First-principles data

| formula | case | theory | result |
|---|---|---|---|
| TS of the ligand exchange Ta(CH3)3Cl2(g) + GeH4(g) → TaH(CH3)3Cl(g) + GeH3Cl(g) | on the S = 0 spin surface | ωB97X-D3(BJ) | magnitude of the imaginary frequency 188 cm-1; Ta-Ge distance (additional bond between the two reactants) 3.34 Å; Ta-Ge Mayer bond order (additional bond between the two reactants) 0.17; total Hirshfeld charge on the first reactant's atoms -0.05 e |
| transition state of the gas-phase abstraction Cu(Me-amd) + NH2 → Cu(CH3NC(CH3)NCH2) + NH3 | doublet path; Me-amd: N,N'-dimethylacetamidinate | ωB97X-D3(BJ) | magnitude of the imaginary frequency 470 cm-1; Cu-N distance (additional bond between the two reactants) 1.87 Å; Cu-N Mayer bond order (additional bond between the two reactants) 0.68; total Hirshfeld charge on the first reactant's atoms 0.20 e; net spin population on the first reactant's atoms 0.79 |
| transition state of the gas-phase oxygen transfer Ir(hfac)(CO) + N2O → IrO(hfac)(CO) + N2 | triplet path; hfac: hexafluoroacetylacetonate | ωB97X-D3(BJ) | magnitude of the imaginary frequency 269 cm-1; Ir-N distance (additional bond between the two reactants) 2.37 Å; Ir-N Mayer bond order (additional bond between the two reactants) 0.36; total Hirshfeld charge on the first reactant's atoms 0.25 e; net spin population on the first reactant's atoms 0.99 |
| Ir(OH)2F4 + H2O → Ir(OH)3F3 + HF TS (protolysis, gas phase) | quartet spin surface | ωB97X-D3(BJ) | magnitude of the imaginary frequency 101 cm-1; total Hirshfeld charge on the first reactant's atoms -0.08 e; net spin population on the first reactant's atoms 2.95 |
| transition state for the abstraction channel leading to SiF3 + SiCl3F in the gas-phase reaction of SiF4 with SiCl3 | S = 1/2 pathway | ωB97X-D3(BJ) | magnitude of the imaginary frequency 171 cm-1; Si-Si distance (additional bond between the two reactants) 2.53 Å; Si-Si Mayer bond order (additional bond between the two reactants) 0.51; total Hirshfeld charge on the first reactant's atoms -0.11 e; net spin population on the first reactant's atoms 0.54 |
| transition state for the oxidative addition reaction Ru(CH2CHCH2)2 + H2O → RuH(CH2CHCH2)2(OH) in the gas phase | on the S = 0 spin surface | ωB97X-D3(BJ) | magnitude of the imaginary frequency 977 cm-1; total Hirshfeld charge on the first reactant's atoms 0.19 e |
| saddle point on the gas-phase silylation path Ti(N(CH3)2)4 + SiH2Cl2 → Ti(N(CH3)2)3(SiHCl2) + HN(CH3)2 | spin multiplicity 1, reaction step 2/2 | ωB97X-D3(BJ) | magnitude of the imaginary frequency 52 cm-1; total Hirshfeld charge on the first reactant's atoms 0.50 e |
| transition state of the gas-phase oxidative addition TaHCp2 + N2H4 → TaH(NH2)2Cp2 | on the triplet potential energy surface, elementary step 1 of 2 | ωB97X-D3(BJ) | magnitude of the imaginary frequency 232 cm-1; total Hirshfeld charge on the first reactant's atoms -0.28 e; net spin population on the first reactant's atoms 1.88 |
| TS of the ligand exchange WOF4(g) + In(CH3)3(g) → WO(CH3)F3(g) + In(CH3)2F(g) | spin multiplicity 1, reaction step 1/2 | ωB97X-D3(BJ) | magnitude of the imaginary frequency 126 cm-1; total Hirshfeld charge on the first reactant's atoms -0.09 e |
| second transition state (TS2) in the mechanism by which HF cleaves the Al–O bond of AlF2(H2O)-OAl(OH)2(H2O) (a cluster representing Al2O3) in water | 3 further explicit waters, etchant at 1 mol/L, a path on which the metal first binds the new group; at this point: Al-O breaks | B3LYP-D4/C-PCM | magnitude of the imaginary frequency 52 cm-1 |
| the transition state of the gas-phase abstraction ScCp2Cl + H → ScCp2 + HCl | doublet path | ωB97X-D3(BJ) | magnitude of the imaginary frequency 234 cm-1; total Hirshfeld charge on the first reactant's atoms -0.15 e; net spin population on the first reactant's atoms 0.99 |
| transition state for the oxidative addition reaction Pt(CH3)2 + H2S → PtH(CH3)2(SH) in the gas phase | on the S = 0 spin surface | ωB97X-D3(BJ) | magnitude of the imaginary frequency 518 cm-1; total Hirshfeld charge on the first reactant's atoms 0.10 e |
| W(CH3)6 + HCl → W(CH3)5Cl + CH4 TS (protolysis, gas phase) | on the S = 0 spin surface | ωB97X-D3(BJ) | magnitude of the imaginary frequency 341 cm-1; total Hirshfeld charge on the first reactant's atoms -0.03 e |
| the transition state of the gas-phase silylation Ta((CH3)3CN)(N(CH3)2)3 + SiHCl3 → Ta((CH3)3CN)(N(CH3)2)2(SiCl3) + HN(CH3)2 | singlet path, step 1 of 2 | ωB97X-D3(BJ) | magnitude of the imaginary frequency 1314 cm-1; total Hirshfeld charge on the first reactant's atoms 0.35 e |
| transition state of the gas-phase abstraction Rh(EtCp)(chd) + OH → Rh(cyclo[C(CHCH3)CHCHCHCH])(chd) + H2O | doublet path; chd: 1,3-cyclohexadiene | ωB97X-D3(BJ) | magnitude of the imaginary frequency 205 cm-1; total Hirshfeld charge on the first reactant's atoms 0.04 e; net spin population on the first reactant's atoms 0.24 |